Compound & Space group & System & Theory & Remark & Result \\
\hline
perovskite-type SrZrO$_{3}$ & - & (110) film at 0% biaxial strain, space group P-1 & r2SCAN+rVV10 & not checked against measurements & ECN of Zr 6; maximum displacement d$_{max}$ of Zr from its ideal site 0.00 Å; maximum displacement d$_{max}$ of O from its ideal site 0.45 Å \\
process Al(Me-amd)(CH$_{3}$)$_{2}$_ad → Al(Me-amd)(CH$_{3}$)_ad + CH$_{3}$_ad on the Al/Rh-terminated RhAl(110) slab & - & Me-amd: N,N'-dimethylacetamidinate & harmonic transition-state theory on RPBE//rev-vdW-DF2 & - & log10 of the reverse rate constant in s⁻¹ at 300 °C, per site at unit coverages 4.6; log10 γ at 300 °C, γ = reaction probability per gas-surface collision -13.1 \\
a-Al$_{2}$O$_{3}$ with an OH site density of 7.2 sites/nm² & - & reaction O-[C6H15Si]* + MoO2Cl2 → O-MoOCl2(O[C6H15Si])* at a full inhibitor layer of butyl(dimethylamino)dimethylsilane (bound by SiMe2(nBu)(NMe2) + H* → SiC6H15* + C2H7N; 2.7 per nm²), less one molecule per cell,, 1.11 nm² cell, gas at 10 Pa & transition-state theory on r2SCAN+rVV10 & not checked against measurements; an unconfirmed saddle; one patch of a glass that a learned potential made; the reference layer relaxed to a lower form; the slab has a lower form; with estimated vibrations & base-10 logarithm of the Arrhenius A factor for reaction from the adsorbed precursor state in s⁻¹ at 400 °C 13.2; log k (base 10, k in s⁻¹) for the surface reaction from the adsorbed state at 400 °C 3.7 \\
cleavage of adsorbed SiI$_{3}$CH$_{3}$ into adsorbed SiI$_{2}$CH$_{3}$ and one I adatom on the Si-terminated (021) face of TiSi$_{2}$ in the C49 structure (lattice constants ordered a < c < b) & - & - & harmonic transition-state theory on r2SCAN+rVV10//rev-vdW-DF2 & the same calculation in rev-vdW-DF2 missed its lab check on barriers & decadic logarithm of the forward rate coefficient in s⁻¹ at 200 °C 11.4; decadic logarithm of the forward rate coefficient in s⁻¹ at 300 °C 11.6; decadic logarithm of the forward rate coefficient in s⁻¹ at 400 °C 11.7; log10 of the reverse rate constant in s⁻¹ at 300 °C, per site at unit coverages -2.6; log10 γ at 300 °C, γ = reaction probability per gas-surface collision -1.5 \\
Bi diffusion within the Σ5 symmetric tilt grain boundary with (310) boundary plane and [001] tilt axis in fcc Cu & - & - & r²SCAN & this method missed its lab check & energy difference between substitutional Bi and the most stable state of Bi there 0.09 eV; energy of the Bi–vacancy complex on Cu sites above the most stable Bi configuration there 0.00 eV \\
single Rh adatom at a B-type step on Rh(111) with Cu in every other edge site & - & - & transition-state theory on r2SCAN+rVV10 with PBEsol's prefactor & this method missed its lab check on barriers; the adatom is metastable, as it's lower once it enters or rearranges the surface; the slab's magnetism may be an artefact; the added element's arrangement is assumed & intralayer hop rate per path on the terrace, 25 °C 3.2e+08 s⁻¹; intralayer hop rate per path on the terrace, 100 °C 1.9e+09 s⁻¹; intralayer hop rate per path on the terrace, 250 °C 1.4e+10 s⁻¹; intralayer hop rate per path on the terrace, 400 °C 4.4e+10 s⁻¹ \\
fluorinated (-111) surface of monoclinic ZrO$_{2}$ with 18.0 F atoms per nm² & - & ligand transfer F* + Hhfac → hfac* + HF, which hands hfac to a top Zr atom (originally bonded to 5 F and 3 O), 1.33 nm² cell & transition-state theory on rev-vdW-DF2//r2SCAN+rVV10 & r2SCAN+rVV10 missed its lab check on barriers; a lower path may exist; the starting site has a lower form; the surface is metastable, as it has a lower form & log10 of the rate per empty site in s⁻¹ for gas-phase reactant at 1 Torr crossing the barrier at 150 °C -9.6; log10 of the rate per empty site in s⁻¹ for gas-phase reactant at 1 Torr crossing the barrier at 250 °C -7.8; log10 of the rate per empty site in s⁻¹ for gas-phase reactant at 1 Torr crossing the barrier at 350 °C -6.6; log10 of the kinetic constant in s⁻¹ for the adsorbed molecule passing over the barrier at 150 °C -1.8; log10 of the kinetic constant in s⁻¹ for the adsorbed molecule passing over the barrier at 250 °C 1.0; log10 of the kinetic constant in s⁻¹ for the adsorbed molecule passing over the barrier at 350 °C 2.9 \\
Si2Cl6 adsorbed on hydroxylated anatase TiO2(001), with 4.7 terminal OH per nm² & - & coverage 0.78 per nm², intact & r2SCAN+rVV10 & the real surface's reconstruction is left out & net charge of the adsorbed species by Bader partitioning 0.15 e; E$_{vac}$(after adsorption) − E$_{vac}$(before adsorption) 0.15 eV \\
dissociation step *Al(CH$_{3}$)$_{3}$I → *Al(CH$_{3}$)$_{2}$I + *CH$_{3}$ on the (110) facet of Mo & - & - & rev-vdW-DF2 & this method missed its lab check; an adsorbate has partly split; a pose with a barely broken bond is lower; a reactant or product has no intact minimum; further bonds break past the saddle & activation energy from the adsorbed reactant 0.36 eV \\
hydroxylated bixbyite In2O3(111), with 3.4 bridging OH per nm² & - & reaction O-H* + Hf(NEtMe)4 → O-Hf(NEtMe)3* + HNEtMe (first ligand exchange), 1.78 nm² cell & r2SCAN+rVV10 & - & d(H–N) at the TS (bond formed) 1.33 Å; d(Hf–O) at the TS (bond formed) 2.13 Å; transition-state interatomic distance of the O–H bond broken in the reaction 1.21 Å; transition-state interatomic distance of the Hf–N bond broken in the reaction 2.23 Å; lower bound on ν‡ (imaginary mode, absolute value) 857 1/cm \\
amorphous InGaZnO_x (In/Ga/Zn molar ratio 3/2/1) & - & In atom (neighbours O at 2.16, 2.17, 2.18, 2.20, 2.22 and 2.31 Å; nearest metal Zn at 3.20 Å; 4.37 Å from the defect) at an O vacancy (charge +1; the missing O was bonded to 2 In and 1 Ga; nearest metals In at 1.8 Å, In at 2.1 Å, Ga at 2.3 Å, In at 3.0 Å and Ga at 3.4 Å) & HSE06 on r2SCAN geometries & not checked against measurements; a learned potential made the glass; it may ionize in a larger cell; this method's Ga and In couplings were 30 to 70% too small in two measured radicals; the isotropic part lacks core polarization; this form is never the stable one in HSE06 & A$_{iso}$(¹¹⁵In) 81.9 MHz; ¹¹⁵In HFCC (smallest-magnitude principal component) 81.2 MHz; middle eigenvalue of the In-115 hyperfine matrix (ordered by magnitude) 81.6 MHz; A$_{max}$(¹¹⁵In) (hyperfine principal value of largest magnitude) 82.8 MHz \\
Ti interstitial inside the layer of free-standing monolayer 2H-MoTe$_{2}$ & - & - & r2SCAN+rVV10 & - & most stable charge state for E$_{F}$ at midgap 0.00 e \\
gas-phase ion-pair formation e⁻ + PGMEA → CH3OCH2CH(CH3)OCO⁺ (as loosely held pieces) + CH3⁻ + e⁻ & - & parent molecule: 1-methoxy-2-propyl acetate & PBE0-D3(BJ)//ωB97X-D3(BJ) & not checked against measurements & thermochemical onset at 0 K 9.97 eV \\
ligand-exchange pathway from IrF$_{6}$ + Zn(C$_{2}$H$_{5}$)$_{2}$ to Ir(C$_{2}$H$_{5}$)F$_{5}$ + Zn(C$_{2}$H$_{5}$)F in the gas phase & - & - & ωB97X-D3(BJ) & - & R_Ir–F (reacting bond in reactant 1) 1.83 Å; Mayer's bond order for the reacting iridium-fluorine bond in the first-listed reactant 0.96; Hirshfeld stockholder charge of the first reactant's iridium atom 0.87 e; bond distance d(Zn–C) (reactant 2, reacting bond) 1.96 Å; Mayer bond index for the Zn-C bond that reacts in the second reactant 0.97; Hirshfeld charge on Zn in the second reactant 0.48 e \\
beta-trisilicon tetranitride & - & $\mathrm{Ge_{Si}}$–$\mathrm{V_{N}}$, charge 0, spin 1/2, on the N site with 3 Si at a mean 1.73 Å, about Cs symmetry, nucleus: N with 2 Si at 1.72 Å and 1 Ge at 1.95 Å, 3.02 Å from the atom with the most spin & HSE06 & - & isotropic ¹⁴N hfcc 18.3 MHz; ¹⁴N anisotropic hyperfine constant b (A∥ = a + 2b) 1.94 MHz; quadrupolar coupling constant C$_{Q}$ for nitrogen-14 -2.84 MHz; asymmetry parameter η 0.38; Voronoi spin population of the atom 0.041 electrons; site-projected net spin of s character (PAW sphere) 0.006 electrons \\
orthorhombic Pd1 Sb1 Zr1 & Pnma & r2SCAN structure, axes b < a < c & r²SCAN & - & mean Fermi velocity v$_{F}$ 3.56 ×10⁵ m/s \\